First-principles data

compound	symmetry	case	functional	remark	result
Ti3Co2Cu	P4/mmm	-3% biaxial strain in the (001) plane	r2SCAN+SOC	-	density of states within about 0.2 eV of the Fermi energy 0.783 states/eV per atom; largest local spin magnetic moment μ_spin 1.328 μB; largest absolute orbital contribution to an atom's magnetic moment 0.040 μB
ordered GaP0.25As0.25Sb0.5	No. 160	-	PBEsol	-	elastic stiffness c33 127.5 GPa; elastic stiffness c44 32.55 GPa; νH 0.253; HV (empirical estimate) 5.431 GPa; longitudinal acoustic velocity (polycrystalline average) 4.555 km/s; isotropic aggregate VS 2.620 km/s
GaPtRhMn	No. 216	on the lattice of MnRhPtAl	PBEsol	-	lowest ω_opt(Γ) (< 0 if imaginary) 138.9 cm⁻¹
LaNiAl4Ge2	R-3m	+2% biaxial strain in the (0001) plane	r²SCAN	without LO-TO splitting	maximum zone-center phonon frequency (no LO-TO splitting) 337 cm⁻¹